* C interstitial near SiO2 on polar-face 4H-SiC, 0.7 Å into the 4H-SiC from interface 2, the C face, (000-1), of 4H-SiC against SiO2, bonded to 1 C + 3 Si at charge +2, bonded to 1 C + 1 H + 2 Si at charge -2: HSE06 (remark: one site in one model; this method missed its lab check) optical transition level for charge +2 → +1 above EV of 4H-SiC 1.36 eV, E_rel (q: +2 → +1, after the vertical transition) 0.82 eV, optical transition level for charge +1 → +2 above EV of 4H-SiC -0.01 eV, E_rel (q: +1 → +2, after the vertical transition) 0.55 eV, mass-weighted displacement ΔQ between charge states +2 and +1 1.8 amu^½ Å